crystal & symmetry & system & functional & remark & result \\
\hline
alpha-Rh$_{2}$As & - & grain-boundary-free, perfectly rough surfaces (p = 0), orientationally averaged & r2SCAN + a Boltzmann size-effect model & not checked against measurements; its bulk resistivity comes from a calculation that missed its lab check & 295 K resistivity of a square nanowire, 5 nm × 5 nm cross-section 24.0 μΩ-cm; 295 K resistivity of a square nanowire, 10 nm × 10 nm cross-section 14.3 μΩ-cm; 295 K resistivity of a square nanowire, 20 nm × 20 nm cross-section 9.28 μΩ-cm; 295 K resistivity of a square nanowire, 50 nm × 50 nm cross-section 6.25 μΩ-cm \\
step in which adsorbed CH$_{3}$NCH$_{2}$O and adsorbed O react to give adsorbed CH$_{3}$NCHO and adsorbed OH on Cu(111) & - & - & rev-vdW-DF2 & this method missed its lab check & energy barrier measured from the isolated adsorbed reactants 0.74 eV \\
clean Si$_{0.75}$Ge$_{0.25}$(001)-(2×1), coherently strained to the Si lattice constant (−1.0%) & - & reaction GeH4(g) → GeH3* + H* (dissociative adsorption) at the two atoms of one dimer (bare Si and bare Si), 2.36 nm² supercell & r2SCAN+rVV10 & not checked against measurements; one random arrangement of the alloy & E$_{ads}$ of the unreacted molecule (negative = bound) -0.41 eV; reaction energy relative to the separated reactants -2.34 eV \\
a-C:H with 36 at.% H (modeled as C$_{96}$H$_{54}$) & - & one H2O molecule & transition-state theory on r2SCAN on r2SCAN+rVV10 geometries & not checked against measurements; the glass is a bond-switching model; for the intact gas, which may also react with the glass; uncertain by an order of magnitude or more; a real film may be far more permeable & log10 P (P in mol m⁻¹ s⁻¹ Pa⁻¹, dilute gas, 200 °C, median of 5 cells) -28.4; log10 P (P in mol m⁻¹ s⁻¹ Pa⁻¹, dilute gas, 400 °C, median of 5 cells) -24.3 \\
gas-phase dissociation BH2(OtBu) → BH(OtBu) + H & - & - & r2SCAN-D4//ωB97X-D3(BJ) & not checked against measurements & bond dissociation energy at 0 K 4.16 eV \\
non-crystalline sp² BN & - & reaction B-N + HF → B-F + H-N of one molecule with one B-N bond, saddle-point configuration, one B–N bond (1.48 Å) picked for low saddle-point energy, attacked B bound to 3 N, leaving N shared by 3 B, angles of 102° and 143° with this bond & r2SCAN+rVV10 & the glass is a bond-switching model; the highest of 2 saddles; the H passes by way of another atom & net charge on the attacked B by Bader partitioning 2.30 e; net Bader charge on the departing N -2.24 e; QTAIM charge of the molecule's F atom -0.77 e; QTAIM charge of the transferred H atom 0.69 e \\
gas-phase dissociative electron attachment e⁻ + GaH(NMe2)2 → GaH(NMe2)⁻ + NMe2 & - & - & ωB97M-V//ωB97X-D3(BJ) & not checked against measurements & 0 K thermochemical limit for the reaction 1.82 eV \\
reaction H2O* + O* → 2 OH* on Si-terminated C54-TiSi2(111) & - & - & harmonic transition-state theory on optB88-vdW//rev-vdW-DF2 & the same calculation in rev-vdW-DF2 missed its lab check on barriers & log10 of the forward reaction rate per site in s⁻¹ at unit coverages and 200 °C 12.1; log10 of the forward reaction rate per site in s⁻¹ at unit coverages and 300 °C 12.0; log10 of the forward reaction rate per site in s⁻¹ at unit coverages and 400 °C 11.9; log10 of the site-normalized backward rate constant in s⁻¹ at unit coverages, 300 °C 11.0 \\
pristine iridium (111) substrate & - & surface Ir atom (bonded to 9 Ir, and to O of the adsorbate; 0.1 Å above the adsorbate-free surface's top heavy atom; one of 4 alike) beside reacted H2O2 (split into H2O (on Ir) and O (on Ir)), adsorbate coverage of 0.98 per nm² & PBEsol ΔSCF on r2SCAN+rVV10 geometries & other products may be lower & Ir 4f7/2 core-level binding energy (CLBE, Fermi-level reference, aligned to one measured peak) 60.59 eV; iridium 4f7/2 core-electron binding energy shift (ΔCEBE) from the same level in the substrate -0.22 eV \\
pristine (0001) facet of Ru & - & ordered monolayer of the thiol C11H24OS (R-SH → RS* + ½ H2, R = 11-hydroxyundecyl), coverage 3.97 molecules nm⁻², 1 per surface cell & optB88-vdW on rev-vdW-DF2 geometries & not checked against measurements; noisy by about 0.05 eV & substrate work function before coating 5.32 eV \\
reaction NiCl(NH$_{2}$)(g) + e⁻ → NiCl(g) + NH$_{2}$⁻(g) & - & - & r2SCAN-D4//ωB97X-D3(BJ) & not checked against measurements & 0 K thermochemical limit for the reaction 2.90 eV \\
the reaction CH3NC(CH3)NCH2* → CH3NC(CH3)NCH* + H* on Al-terminated RuAl(100) & - & - & harmonic transition-state theory on optB88-vdW//rev-vdW-DF2 & the same calculation in rev-vdW-DF2 missed its lab check on barriers & log10(k$_{f}$/s⁻¹) at 200 °C -0.6; log10(k$_{f}$/s⁻¹) at 300 °C 1.9; log10(k$_{f}$/s⁻¹) at 400 °C 3.6; log10 of the site-normalized backward rate constant in s⁻¹ at unit coverages, 300 °C 8.7; log10 of the reactive sticking probability at 300 °C 0.0 \\
bulk SnO$_{2}$ (P42/mnm) in which Nb substitutes for 4.17 mol% of the Sn (dopant density 1.1×10²¹ cm⁻³) & - & periodically repeated neutral dopants, lattice constants fixed at the undoped r2SCAN values, no SOC & TASK on r2SCAN geometries & the same calculation in HSE06 missed its lab check; dopant states pin the Fermi level, so the carrier count is an estimate & ε$_{F}$ − ε$_{v}$ 3.064 eV; energy upshift ΔE of the fundamental absorption edge 0.450 eV \\
non-crystalline SiO$_{2}$ carrying 4.1 OH per nm² of surface & - & surface O atom (bonded to 2 Si; 2.8 Å below the surface's top heavy atom; one of 14 alike) & PBEsol ΔSCF on r2SCAN+rVV10 geometries & its lab check passed, but had no case like this; one small patch, and a learned potential made the glass; the surface is metastable, as it has a lower form & binding energy E$_{b}$ of the oxygen 1s level with respect to the vacuum level on a scale anchored to one measured peak 538.12 eV; oxygen 1s core-electron binding energy shift (ΔCEBE) from the same level in the substrate -0.04 eV \\
capture of a free electron by vapor-phase FeCl$_{2}$(CO)$_{3}$ with dissociation to FeCl$_{2}$(CO)$_{2}$⁻ + CO & - & - & ωB97M-V//ωB97X-D3(BJ) & not checked against measurements; a ground state's spin is unsure & 0 K thermochemical limit for the reaction -2.19 eV \\
pristine (111) facet of Ag & - & ordered monolayer of the thiol C6H5F9S (R-SH → RS* + ½ H2, R = 1H,1H,2H,2H-perfluorohexyl), coverage 3.47 molecules nm⁻², 1 per surface cell & r2SCAN+rVV10 on rev-vdW-DF2 geometries & not checked against measurements; without the metal adatoms that real thiolates bind & monolayer formation energy per molecule from the uncoated substrate and the vapor (negative values favorable) -1.38 eV \\
InGaZnO$_{4}$ (amorphous, quench rate = 270 K/ps) & - & Ga atom (neighbours O at 1.81, 1.85 and 1.92 Å; nearest metal Ga at 3.10 Å; 1.89 Å from the defect) with the most spin in its sphere at an O vacancy (charge +1; the missing O was bonded to 1 In, 1 Ga and 2 Zn; nearest metals Ga at 1.9 Å, In at 2.2 Å, Zn at 2.4 Å, Zn at 2.6 Å and Ga at 3.4 Å) & r²SCAN & a learned potential made the glass; this form is never the stable one in HSE06 & s contribution to the local spin moment in the PAW sphere 0.106 electrons; p component of the local spin magnetization in the PAW sphere 0.104 electrons; d contribution to the atomic spin moment inside the PAW sphere 0.005 electrons \\
gaseous (tert-butyl)phosphine (PH2(tBu)) & - & P atom (bonded to 2 H and C), isolated molecule & HSE06 ΔSCF on r2SCAN+rVV10 geometries & - & binding energy E$_{b}$ of the phosphorus 2p3/2 level with respect to the vacuum level on a scale anchored to one measured peak 136.02 eV; P 2p3/2 CLS relative to P coordinated to 3 H in an isolated PH$_{3}$ molecule -1.02 eV \\
gaseous Rh(Me-amd)(C2H4) & - & name: (N,N'-dimethylacetamidinato)(ethylene)rhodium & binary-encounter-Bethe (BEB) theory on Hartree-Fock orbitals with an ωB97M-V threshold & not checked against measurements; Hartree-Fock's electronic state may differ from DFT's & total electron ionization (EI) cross-section maximum 25.8 Å²; electron impact energy at maximum σ$_{ion}$ 76 eV \\
the aqueous equilibrium [MoO3(C2H3O2)]⁻ + C2H4O2 ⇌ [MoO3(C2H3O2)(C2H4O2)]⁻ & - & ligand, in any protonation state: acetate & ωB97M-V/SMD//B3LYP-D4 with no outer waters & not checked against measurements, and ωB97M-V/SMD's mean absolute error on binding constants is 8.1 log units & log K value for the reaction at 25 °C -1.1; standard free energy of reaction (ΔG°_r, 25 °C) 6.4 kJ/mol \\
clean (100) surface of TiN & - & reaction Mo(NtBu)2(NMe2)2 → Mo(NtBu)2(NMe2)* + NMe2* (Mo(NtBu)2(NMe2)2 = bis(tert-butylimido)bis(dimethylamido)molybdenum) at a full inhibitor layer of ethanol (bound by EtOH → C2H5O* + ½ H2; 6.7 per nm²), cell footprint 1.78 nm², gas pressure set to 10 Pa & transition-state theory on rev-vdW-DF2//r2SCAN+rVV10 & not checked against measurements; from a constrained structure, not a true saddle; the final products' energy is unknown; with estimated vibrations & log10(net TOF / s⁻¹) at 150 °C, without competing reactions -51.4; log10(net TOF / s⁻¹) at 250 °C, without competing reactions -43.0; log10(net TOF / s⁻¹) at 350 °C, without competing reactions -37.2 \\
sinoite (disilicon dinitride oxide) & - & hydrogen in an interstitial position next to substitutional carbon on the nitrogen site, charge 0, atom: C with 1 H at 1.11 Å and 3 Si at 1.82 to 1.83 Å, part of the defect & HSE06 ΔSCF on r2SCAN geometries & such values missed their lab check & C 1s core-level shift with respect to C_N in the -1 charge state 2.90 eV \\
diamond-cubic germanium & No. 227 & germanium vacancy next to boron on a lattice site, at the measured lattice, charge 0, spin 1/2, about Cs symmetry, nucleus: Ge with 4 Ge at 2.45 to 2.46 Å, 6.26 Å from the atom with the most spin, mean of 2 alike & PBEsol on HSE06 geometries & sensitive to the k-mesh; rough, as it's sensitive to the k-mesh; the isotropic part lacks core polarization & isotropic ⁷³Ge hyperfine constant -7.59 MHz; ⁷³Ge axial hyperfine parameter b (defined by A∥ = a + 2b) -0.93 MHz \\
non-crystalline Ga-Zn oxide of metal composition Ga:Zn = 1:1 & - & O atom (of a hydroxyl; neighbours Zn at 2.05 Å (which has 4 O), Zn at 2.05 Å (4 O), Ga at 2.19 Å (5 O); H at 0.977 Å; 0.98 Å from the defect) at interstitial H (charge +1; as a hydroxyl; nearest metals Zn at 2.4 Å, Zn at 2.4 Å, Zn at 2.5 Å, Ga at 2.6 Å and Ga at 2.7 Å) & LAK ΔSCF on r2SCAN geometries & a learned potential made the glass; includes a lasting rearrangement of the glass; without the cell's charged background, about 0.2 eV higher per unit of positive charge & O 1s chemical shift in binding energy, referenced to the average of all O sites in the defect-free film 1.18 eV \\
PF$_{3}$* on Si-terminated IrSi(011) (axis setting b < a < c) & - & supercell area of 1.57 nm² & optB88-vdW//rev-vdW-DF2 & not checked against measurements; the surface itself rearranges; at best metastable in rev-vdW-DF2; a forced packing, past saturation & average adsorption energy per adsorbate at a coverage of 6.4 nm⁻² (negative if bound) -0.64 eV \\
Cu2O(100) with 5.6 bridging OH per nm² (a model of copper's native oxide) & - & reaction C6H6N* + H* → aniline at a full inhibitor layer of aniline (bound by aniline + OH* → C6H6N* + H2O; 4.2 per nm²), 1.43 nm² cell & transition-state theory on r2SCAN+rVV10 & this method missed its lab check on layers' densities and losses; a higher saddle may lie on the way; the loss may only thin the layer & log10(net TOF / s⁻¹) at 150 °C, without competing reactions -18.6; log10(net TOF / s⁻¹) at 250 °C, without competing reactions -11.4; log10(net TOF / s⁻¹) at 350 °C, without competing reactions -6.6; log10(net TOF / s⁻¹) at 450 °C, without competing reactions -3.2 \\
gas-phase dissociative ionization e⁻ + Hf(MeCp)2Me → Hf(MeCp)Me + MeCp⁺ + 2 e⁻ & - & - & B2GP-PLYP-D3(BJ)//ωB97X-D3(BJ) & not checked against measurements; a ground state's spin is unsure & 0 K thermochemical limit for the reaction 12.80 eV \\
NH$_{3}$ adspecies on the Al termination of CuAl$_{2}$(001) (theta phase) & - & - & r2SCAN+rVV10//rev-vdW-DF2 & the same calculation in rev-vdW-DF2 missed its lab check & adsorption energy ΔE$_{ads}$ (exothermic negative) -1.02 eV \\
interstitial Cl in non-crystalline In-Zn oxide of metal ratio In:Zn = 5:1 & - & vs. ½Cl$_{2}$, Fermi level set to the CB edge, relaxed site structure for q = -1: twofold-coordinated chloride, r(Cl–In) = 2.45 Å and 2.56 Å & HISS & a learned potential made the glass; not checked against measurements; one site in one model & formation energy in charge state -1 -0.97 eV \\
single Y atom on suspended single-layer 1H-WS$_{2}$ with one V_S in the top face & - & - & RPBE on r2SCAN+rVV10 geometries & not checked against measurements & through-sheet diffusion barrier from above, starting at the landing site 8.23 eV; out-of-plane diffusion barrier across the sheet from the bottom side, from the landing site 5.56 eV \\
amorphous multicomponent oxide with In, Ga and Zn cations in a mole ratio of 1:1:2 & - & O atom (neighbours Ga at 1.88 Å (which has 4 O), In at 2.05 Å (5 O), In at 2.18 Å (4 O); 2.8 Å from the defect) at an O vacancy (charge +1; the missing O was bonded to 3 In and 1 Zn; nearest metals Zn at 1.9 Å, In at 2.1 Å, In at 2.4 Å, In at 2.7 Å and Zn at 3.6 Å) & r²SCAN & a learned potential made the glass; it may ionize in a larger cell; this form is never the stable one in HSE06 & s contribution to the local spin moment in the PAW sphere 0.013 electrons; p component of the local spin magnetization in the PAW sphere 0.050 electrons \\
Zr-doped antipolar orthorhombic HfO$_{2}$ (Pbca, 50% cation substitution, dopants filling neighboring cation planes one after another, planes normal to the polar-phase b axis) & - & Hf$_{16}$Zr$_{16}$O$_{64}$ cell at its equilibrium lattice parameters & r²SCAN & not checked against measurements & ΔE relative to the polar Pca2_1 phase -12.8 meV per formula unit \\